DFT results

Calculations on the sodium lithium yttrium selenide NaLiY₂Se₄ in #12 with DFT (PBEsol) yield a volume of 23.6 Å³ per atom.
With DFT (PBEsol), we obtain for SnSiGe₂ in #115 a volume of 24.6 Å³ per atom.